Computed values

crystal & symmetry & system & method & remark & result \\
\hline
wurtzite CdSe & P63mc & +1% biaxial strain in the (10-10) plane & r²SCAN & - & strain energy 1.249 meV atom⁻¹; half-trace of the in-plane stress tensor (compression negative) 0.691 GPa \\
spinel Ni$_{2}$GeO$_{4}$ & - & ε$_{biax}$ = +2% in the (001) plane & PET-OMat-S (machine-learned potential) & - & strain energy 6.603 meV atom⁻¹; half-trace of the in-plane stress tensor (compression negative) 5.028 GPa \\
monoclinic ordered CdS$_{0.25}$Se$_{0.75}$ & Pm & (001) in-plane biaxial strain of +1.6%, no out-of-plane cell relaxation & r²SCAN & - & strain energy 5.158 meV atom⁻¹; half-trace of the in-plane stress tensor (compression negative) 1.781 GPa \\
trigonal Sc$_{2}$AlN$_{3}$ & P-3m1 & (0001) in-plane biaxial strain of +2.4%, no out-of-plane cell relaxation & r²SCAN & - & strain energy 20.07 meV atom⁻¹; half-trace of the in-plane stress tensor (compression negative) 12.68 GPa \\
tetragonal Na$_{2}$GeN$_{2}$ & I4/mmm & ε$_{biax}$ = -0.75% in the (100) plane & SOGGA & - & strain energy 0.769 meV atom⁻¹; half-trace of the in-plane stress tensor (compression negative) -0.927 GPa \\
Hf2CN4 & P-3m1 & -1% uniaxial strain along [0001] & vdW-DF-cx & - & strain energy 1.090 meV atom⁻¹; uniaxial tensile stress (negative in compression) -2.743 GPa \\
rhombohedral PbSnSSe & R3m & ε$_{biax}$ = +2.4% in the (0001) plane & SOGGA & - & strain energy 6.741 meV atom⁻¹; half-trace of the in-plane stress tensor (compression negative) 1.749 GPa \\
trigonal NaLiCdO$_{2}$ & P3m1 & ε$_{biax}$ = +3% in the (11-20) plane & AM05 & - & strain energy 8.225 meV atom⁻¹; half-trace of the in-plane stress tensor (compression negative) 3.285 GPa \\
rhombohedral ordered In$_{0.2}$Ga$_{0.8}$P$_{0.6}$As$_{0.4}$ & R3m & uniaxial strain ε = +0.5% along [11-20] & r2SCAN+rVV10 & - & strain energy 0.211 meV atom⁻¹; uniaxial tensile stress (negative in compression) 0.609 GPa \\
monoclinic LuSbI$_{6}$ & C2 & ε$_{biax}$ = +1% in the (001) plane & optB88-vdW & - & strain energy 0.819 meV atom⁻¹; half-trace of the in-plane stress tensor (compression negative) 0.297 GPa \\
tetragonal Al$_{3}$PAs$_{2}$ & I-4m2 & ε$_{biax}$ = +2% in the (001) plane & GGA-PBEsol & - & strain energy 5.971 meV atom⁻¹; half-trace of the in-plane stress tensor (compression negative) 2.139 GPa \\
TiSiC2 & R3m & +1% uniaxial strain along [0001], other dimensions held & rSCAN & - & strain energy 1.338 meV atom⁻¹; uniaxial tensile stress (negative in compression) 3.815 GPa \\
Sn4Se3Te & R-3m & +0.75% biaxial strain in the (0001) plane & r²SCAN & - & strain energy 0.764 meV atom⁻¹; half-trace of the in-plane stress tensor (compression negative) 0.572 GPa \\
cubic Hf$_{3}$N$_{4}$ & I-43d & uniaxial strain ε = -3% along [110] & r²SCAN & - & strain energy 10.44 meV atom⁻¹; uniaxial tensile stress (negative in compression) -10.99 GPa \\
tetragonal CoSn$_{2}$ & I4/mcm & uniaxial strain ε = +1.2% along [100] & PET-OMat-S (machine-learned potential) & - & strain energy 1.363 meV atom⁻¹; uniaxial tensile stress (negative in compression) 1.912 GPa \\
AlSiS & R-3m & +1.5% biaxial strain in the (0001) plane, other dimensions held & MACE-MPA-0+D3(BJ) (machine-learned potential) & - & strain energy 4.474 meV atom⁻¹; half-trace of the in-plane stress tensor (compression negative) 2.278 GPa \\
rutile SnO$_{2}$ & - & (100) in-plane biaxial strain of -3.6%, no out-of-plane cell relaxation & r2SCAN+SOC & - & strain energy 50.67 meV atom⁻¹; half-trace of the in-plane stress tensor (compression negative) -19.12 GPa \\
rhombohedral ordered Ga$_{0.75}$Al$_{0.25}$As$_{0.5}$Sb$_{0.5}$ & R3m & uniaxial strain ε = -2% along [1-100] & Hartree-Fock & - & strain energy 4.710 meV atom⁻¹; uniaxial tensile stress (negative in compression) -2.709 GPa \\
tetragonal BaScGeF & P4/nmm & ε$_{biax}$ = -1% in the (110) plane & BEEF-vdW & - & strain energy 1.446 meV atom⁻¹; half-trace of the in-plane stress tensor (compression negative) -0.779 GPa \\
layered LiNbO$_{2}$ & - & uniaxial strain ε = +3% along [11-20] & GGA-PBEsol & - & strain energy 9.799 meV atom⁻¹; uniaxial tensile stress (negative in compression) 11.26 GPa \\
cubic SnS$_{2}$ & Fd-3m & +1.8% shear deformation between [001] and [110] & GGA-PBEsol & - & strain energy 0.812 meV atom⁻¹; τ 0.625 GPa \\
Hf5ZrO6 & P-6 & +1.5% shear strain between [1-100] and [0001] & HISS & - & strain energy 1.379 meV atom⁻¹; τ 2.375 GPa \\
InGaS2 & R3m & -2% biaxial strain in the (0001) plane & rev-vdW-DF2 & - & strain energy 6.641 meV atom⁻¹; half-trace of the in-plane stress tensor (compression negative) -2.276 GPa \\
K2CaCdSb2 & P-4m2 & +1.2% uniaxial strain along [100] & r2SCAN+rVV10+SOC & - & strain energy 0.679 meV atom⁻¹; uniaxial tensile stress (negative in compression) 0.529 GPa \\
tetragonal Si$_{5}$C & I-4m2 & ε$_{biax}$ = +1.5% in the (001) plane & MEAM (force field) & - & strain energy 4.237 meV atom⁻¹; half-trace of the in-plane stress tensor (compression negative) 2.676 GPa \\
tetragonal MgAlIn$_{2}$ & I-4m2 & ε$_{biax}$ = +1.5% in the (001) plane & TM & doubtful & strain energy 1.925 meV atom⁻¹ \\
BaCu2As2 & P4/nmm & +1.2% shear strain between [001] and [100] & PET-OMAD-S (machine-learned potential) & - & strain energy 0.409 meV atom⁻¹; τ 0.581 GPa \\
NaLiSrSiO4 & I-4 & -1% biaxial strain in the (001) plane & CHGNet 0.3.0+D3(BJ) (machine-learned potential) & - & strain energy 0.912 meV atom⁻¹; half-trace of the in-plane stress tensor (compression negative) -1.228 GPa \\
B20 CoSi & - & uniaxial strain ε = +1.2% along [110] & r²SCAN & - & strain energy 1.556 meV atom⁻¹; uniaxial tensile stress (negative in compression) 3.898 GPa \\
trigonal Li$_{2}$TiN$_{2}$ & P-3m1 & uniaxial strain ε = +2.4% along [1-100] & r2SCAN+D3(BJ)-ATM & - & strain energy 5.502 meV atom⁻¹; uniaxial tensile stress (negative in compression) 8.357 GPa \\
monoclinic TaNO & C2/m & (001) in-plane biaxial strain of -2.4%, no out-of-plane cell relaxation & GGA-PBEsol & - & strain energy 28.50 meV atom⁻¹; half-trace of the in-plane stress tensor (compression negative) -14.69 GPa \\
rhombohedral GeSb$_{2}$Te$_{4}$ & R3m & +3% [11-20] uniaxial strain, lateral dimensions fixed & rVV10 & - & strain energy 5.520 meV atom⁻¹; uniaxial tensile stress (negative in compression) 1.719 GPa \\